Simulation summary

compound & space group & method & remark & formation energy from the elements [eV per atom] & experimental value \\
\hline
C6H2B2Cl2Se4 & P-1 & r2SCAN+D4 & - & -0.15 & - \\
PdIn$_{2}$ & Fm$\bar{3}$m & SCAN & doubtful: it includes the strain energy of another functional's geometry & -0.49 & - \\
IrCo2Ni2 & C2/m & r²SCAN & - & 0.02 & - \\
MnPb4S2Te3 & I4mm & PET-OMat-S (machine-learned potential) & - & -0.34 & - \\
SnPt2S4Se2 & P3m1 & RPA@r2SCAN & - & -0.46 & - \\
Zn2UGe2 & I4/mmm, no. 139 & GGA-PBEsol & - & -0.07 & - \\
Cu$_{12}$In$_{3}$Sn & P4/mmm & vdW-DF2 & doubtful: it includes the strain energy of another functional's geometry & 0.23 & - \\
Ti$_{3}$IrPt$_{2}$Si$_{3}$ & P3m1 & r²SCAN & - & -0.65 & - \\
Cu3Al & P63/mmc & MACE-MPA-0 (machine-learned potential) & - & -0.20 & Cu3Al (phase not stated): formation enthalpy -16.8 kcal/mol (298 K) \\
Sr$_{5}$Ga$_{5}$Pb & P$\bar{6}$m2 & PET-MAD-S 1.6 (machine-learned potential) & - & -0.59 & - \\
LaScSb & I4/mmm & r²SCAN & - & -1.02 & - \\
ZrWSn$_{2}$S$_{8}$ & C2/m & PET-OMAD-S (machine-learned potential) & - & -0.70 & - \\
HfTe$_{2}$ & P6$_{3}$/mmc & r2SCAN+D3(BJ) & - & -0.84 & - \\
HfNiGe & P4/nmm & RPA@r2SCAN & - & -0.68 & - \\
VSi$_{2}$C$_{3}$ & Cmc2$_{1}$ & PET-OMat-S (machine-learned potential) & - & 0.00 & - \\
In$_{4}$SiGeS$_{10}$ & P1 & HSE & doubtful: it includes the strain energy of another functional's geometry & -0.53 & - \\